Calculated properties

When TiIrGe in Pnma, #62 is calculated with DFT-HSE06, the V/N is 15.1 Å3/atom.
We ran PET-OMat-S (machine-learned potential) on V5Mo in Cmmm, #65 and found that its V/N is 13.8 Å3/atom.
When Sn2Ge2SeS5 in P21 is calculated with rev-vdW-DF2, the V/N is 24.9 Å3/atom.
When Ti2VSi3 in Amm2, #38 is calculated with DFT-PBEsol, the V/N is 13.7 Å3/atom.
When Na2Li2ZrO4 in C2/m is calculated with DFT-HSE06, the V/N is 12.1 Å3/atom.
We ran MACE-MPA-0 (machine-learned potential) on Zr8Al3In in Imm2, #44 and found that its V/N is 20.9 Å3/atom.
When AgSi2P3 in Cm is calculated with SOGGA, the V/N is 18.9 Å3/atom.
When Au3Cu4 in Fmmm, #69 is calculated with DFT-r2SCAN, the V/N is 14.1 Å3/atom.